Calculated properties

HSE06 hybrid DFT gives orthorhombic ScRh2Ga (space group Cmcm, #63) a density of states within about 0.2 eV of the Fermi level of 0.371 states/eV per atom.
HSE06 hybrid DFT predicts that cubic TaRu2In (space group Fm-3m, #225) (+6.75% shear, axes [110] and [001]) (remark: doubtful: the average over energy may be far from the value at the Fermi level itself, and can even change the other way) has a density of states within about 0.2 eV of the Fermi level of 0.033 states/eV per atom.
DFT (PBEsol) gives rhombohedral Ti2Nb2C3 (space group R-3m, #166) a density of states within about 0.2 eV of the Fermi level of 0.611 states/eV per atom, a shear modulus (Hill average) of 96.09 GPa, a Young's modulus (Hill average) of 250.6 GPa, an elastic constant C11 of 436.7 GPa, an elastic constant C12 of 109.7 GPa and an elastic constant C13 of 124.9 GPa.
optPBE-vdW gives monoclinic Ni3AgSb2Bi (space group Cm, #8) a density of states within about 0.2 eV of the Fermi level of 0.446 states/eV per atom.